Crystal & Symmetry & Case & Theory & Result & measured \\
\hline
K3Cl2Br & P-3m1 & +2% biaxial strain in the (0001) plane & PBE+D3(BJ) & lowest optical phonon at the zone centre (negative if imaginary) 82.73 cm⁻¹ & - \\
SnSiO3 & Cm & - & SevenNet-l3i5+D3(BJ) (machine-learned potential) & lowest optical phonon at the zone centre (negative if imaginary) 51.99 cm⁻¹ & - \\
HfSiO4 & F-43m & -2.4% biaxial strain parallel to (001) & PBE & lowest optical phonon at the zone centre (negative if imaginary) -57.05 cm⁻¹; mean electronic relative permittivity 2.236; long-wavelength refractive index (mean over directions) 1.495; birefringence (extraordinary less ordinary index) 0.030 & unstrained HfSiO4 (phase not stated): electronic permittivity 3.8 \\
TlScS2 & P63/mmc & +1% biaxial strain parallel to (0001) & PBEsol & lowest optical phonon at the zone centre (negative if imaginary) 34.90 cm⁻¹; mean electronic relative permittivity 9.214; long-wavelength refractive index (mean over directions) 3.035 & - \\
GaN & R-3m & - & PBE & lowest optical phonon at the zone centre (negative if imaginary) 110.9 cm⁻¹ & - \\
HfTaTiN3 & Imm2 & - & SevenNet-0 (machine-learned potential) & lowest optical phonon at the zone centre (negative if imaginary) -49.17 cm⁻¹ & - \\
Ti2MoRu & P4/mmm & - & MACE-MPA-0 (machine-learned potential) & lowest optical phonon at the zone centre (negative if imaginary) 135.8 cm⁻¹ & - \\
ordered Al0.5Ga0.5P & P-4m2 & ε = -2.25% along [110], all other strain components zero & PBE & lowest optical phonon at the zone centre (negative if imaginary) 118.8 cm⁻¹ & - \\
LiPbAs & P42/mmc & - & r²SCAN & lowest optical phonon at the zone centre (negative if imaginary) -128.1 cm⁻¹ & - \\
SnGe2SiO8 & Pmmm & -0.75% biaxial strain in the (001) plane & PBE & lowest optical phonon at the zone centre (negative if imaginary) 102.4 cm⁻¹; mean electronic relative permittivity 4.288; long-wavelength refractive index (mean over directions) 2.071 & - \\
CaY & Pm-3m & -3% uniaxial strain along [110], other dimensions held & PBE & lowest optical phonon at the zone centre (negative if imaginary) 170.5 cm⁻¹ & - \\
Ag4V2O7 & P-3m1 & - & PET-MAD-S 1.6 (machine-learned potential) & lowest optical phonon at the zone centre (negative if imaginary) -181.7 cm⁻¹ & - \\